| Compound | Symmetry | System | Theory | Remark | Result |
|---|---|---|---|---|---|
| β-Si3N4 | - | point defect B_Si, charge 0, spin 1/2, about Cs symmetry, nucleus: N with 1 B at 1.74 Å and 2 Si at 1.81 Å, with the most spin | HSE06 hybrid DFT | - | isotropic ¹⁴N hyperfine coupling a 31.6 MHz; axial ¹⁴N hyperfine coupling b (A∥ = a + 2b) 36.6 MHz; quadrupole coupling eQVzz/h of ¹⁴N 3.35 MHz; field-gradient asymmetry η 0.03; net spin on the atom (in its Voronoi cell) 0.741 electrons; net s spin on the atom (in its PAW sphere) 0.021 electrons |
| Si2N2O | No. 36 | (V_Si + F_O) complex, charge -1, spin 1, about C1 symmetry, nucleus: N with 2 Si at 1.68 to 1.69 Å, with the most spin | r²SCAN on HSE06 geometries | in a test radical the isotropic part was over 25% off the all-electron value | isotropic ¹⁴N hyperfine coupling a 34.6 MHz; axial ¹⁴N hyperfine coupling b (A∥ = a + 2b) 18.2 MHz |
| wurtzite AlN | No. 186 | point defect P_Al, charge -3, spin 1/2, about C1 symmetry, nucleus: N with 4 Al at 1.85 to 1.94 Å, 3.07 Å from the atom with the most spin | DD-PBE0 on HSE06 geometries | this charge is never the stable one | isotropic ¹⁴N hyperfine coupling a 15.8 MHz; axial ¹⁴N hyperfine coupling b (A∥ = a + 2b) 1.89 MHz; quadrupole coupling eQVzz/h of ¹⁴N -0.26 MHz; net spin on the atom (in its Voronoi cell) 0.043 electrons |
| wurtzite GaN | P63mc | Co on Ga's site, charge -1, spin 3/2, about C3v symmetry, nucleus: N with 4 Ga at 1.93 to 1.96 Å, 4.92 Å from the atom with the most spin, mean of 6 alike | HSE06 hybrid DFT | - | isotropic ¹⁴N hyperfine coupling a 0.55 MHz; axial ¹⁴N hyperfine coupling b (A∥ = a + 2b) 0.10 MHz; quadrupole coupling eQVzz/h of ¹⁴N -0.20 MHz; field-gradient asymmetry η 0.43; net spin on the atom (in its Voronoi cell) 0.004 electrons; net s spin on the atom (in its PAW sphere) 0.001 electrons |
| sapphire (Al2O3) | - | (N_O + N_O) complex, charge -1, spin 1/2, about C1 symmetry, nucleus: N with 4 Al at 1.87 to 1.99 Å, part of the defect and with the most spin | PBEsol on HSE06 geometries | - | isotropic ¹⁴N hyperfine coupling a 15.6 MHz; axial ¹⁴N hyperfine coupling b (A∥ = a + 2b) 25.8 MHz; quadrupole coupling eQVzz/h of ¹⁴N 3.72 MHz; net spin on the atom (in its Voronoi cell) 0.536 electrons |
| low quartz (SiO2) | - | (N_O + N_O) complex, charge -1, spin 1/2, about C1 symmetry, nucleus: N with 2 Si at 1.63 to 1.64 Å, part of the defect, 2.68 Å from the atom with the most spin | r²SCAN on HSE06 geometries | HSE06, which gave the structure, may spread the hole too far; in a test radical the isotropic part was over 25% off the all-electron value | isotropic ¹⁴N hyperfine coupling a 17.3 MHz; axial ¹⁴N hyperfine coupling b (A∥ = a + 2b) 18.6 MHz |
| baddeleyite-type HfO2 | - | (H_i + N_O) complex, charge -1, spin 1/2, on the O site with 3 Hf at a mean 2.08 Å, about C1 symmetry, nucleus: N with 1 H at 1.03 Å and 3 Hf at 2.10 to 2.17 Å, part of the defect, 2.15 Å from the atom with the most spin | r²SCAN on HSE06 geometries | this charge is never the stable one; in a test radical the isotropic part was over 25% off the all-electron value | isotropic ¹⁴N hyperfine coupling a 0.29 MHz; axial ¹⁴N hyperfine coupling b (A∥ = a + 2b) -0.12 MHz |